{"compound": "Al2BiSbO8", "space_group": "Cmmm", "method": "PBEsol", "bulk modulus [GPa]": 199}
{"compound": "ordered Rb0.5K0.5CdCl2Br", "space_group": "I4/mmm", "method": "AM05", "bulk modulus [GPa]": 30}
{"compound": "VRu2", "space_group": "Immm", "method": "MACE-MPA-0 (machine-learned potential)", "bulk modulus [GPa]": 265}
{"compound": "In3Ga3As2P4", "space_group": "Pmm2", "method": "PET-OMAD-S (machine-learned potential)", "bulk modulus [GPa]": 66}
{"compound": "ordered Ta0.5Nb0.5SiC2", "space_group": "P3m1", "method": "PET-OMAD-S (machine-learned potential)", "bulk modulus [GPa]": 201}
{"compound": "ordered Cd0.8Hg0.2S0.8Se0.2", "space_group": "R3m", "method": "PET-OMat-S (machine-learned potential)", "bulk modulus [GPa]": 50}
{"compound": "ordered NaCd0.5Zn1.5Al0.5Ga0.5Te4", "space_group": "P1", "method": "PBEsol", "bulk modulus [GPa]": 36}
{"compound": "ordered Si0.5Ge0.125Sn0.375", "space_group": "Amm2", "method": "LDA", "bulk modulus [GPa]": 69}
{"compound": "Hg7S3Te4", "space_group": "Imm2", "method": "MACE-MPA-0 (machine-learned potential)", "bulk modulus [GPa]": 36}
{"compound": "Pd2AuCu2", "space_group": "C2/m", "method": "EAM (force field)", "bulk modulus [GPa]": 154}
{"compound": "SnSiSe3", "space_group": "R-3", "method": "r2SCAN", "remark": "doubtful: it relaxed to a cell whose proportions differ from the given one's by over 8%", "bulk modulus [GPa]": 23}
{"compound": "ordered HfS0.5SeTe0.5", "space_group": "P3m1", "method": "rVV10", "bulk modulus [GPa]": 34}
{"compound": "MgP2", "space_group": "Pna2_1", "method": "MACE-MPA-0 (machine-learned potential)", "bulk modulus [GPa]": 56}
{"compound": "Sn4CdTe5", "space_group": "I4/m", "method": "PBEsol", "bulk modulus [GPa]": 48}
{"compound": "VWRhAg", "space_group": "Pmmm", "method": "HSE12", "bulk modulus [GPa]": 247}
{"compound": "AgCu2Al", "space_group": "P-6m2", "method": "PET-OMAD-S (machine-learned potential)", "bulk modulus [GPa]": 122}
{"compound": "ScZrTi2Bi2", "space_group": "I4mm", "method": "MACE-MPA-0 (machine-learned potential)", "bulk modulus [GPa]": 87}
{"compound": "Fe2Sb2O7", "space_group": "C2/m", "method": "r2SCAN", "remark": "not the ground state", "bulk modulus [GPa]": 83}
{"compound": "OsAu5", "space_group": "Cmmm", "method": "MACE-MPA-0 (machine-learned potential)", "bulk modulus [GPa]": 154}
{"compound": "ordered Zr0.5Ti0.5NbN2", "space_group": "Pmmm", "method": "SevenNet-l3i5 (machine-learned potential)", "bulk modulus [GPa]": 276}
{"compound": "CrRu5", "space_group": "Cmmm", "method": "PET-OMat-S (machine-learned potential)", "bulk modulus [GPa]": 269}
{"compound": "TaV2S5Se", "space_group": "P3m1", "method": "rVV10", "bulk modulus [GPa]": 50}
{"compound": "In3Al2N3P2", "space_group": "Cm", "method": "PET-OMAD-S (machine-learned potential)", "bulk modulus [GPa]": 109}
{"compound": "AlB3P4", "space_group": "Cm", "method": "PET-OMAD-S (machine-learned potential)", "bulk modulus [GPa]": 129}
{"compound": "Rb2BaThTe4", "space_group": "P2/m", "method": "PBEsol", "bulk modulus [GPa]": 24}
{"compound": "ordered MgSe0.125Te0.875", "space_group": "P3m1", "method": "PET-OMat-S (machine-learned potential)", "bulk modulus [GPa]": 35}
{"compound": "SrZn3Si", "space_group": "I4mm", "method": "PET-MAD-S 1.6 (machine-learned potential)", "bulk modulus [GPa]": 63}
{"compound": "SrCaNI", "space_group": "P-3m1", "method": "AM05", "bulk modulus [GPa]": 48}
{"compound": "Fe2CoGe", "space_group": "P4/mmm", "method": "HSE06", "remark": "doubtful", "bulk modulus [GPa]": 144}
{"compound": "Zr2SSe2Te", "space_group": "P3m1", "method": "rVV10", "bulk modulus [GPa]": 34}
{"compound": "ordered Zr1.5Ti0.5FeAl3", "space_group": "R3m", "method": "r2SCAN", "remark": "doubtful", "bulk modulus [GPa]": 122}
{"compound": "Al4NPAs2", "space_group": "Pm", "method": "PBEsol", "bulk modulus [GPa]": 90}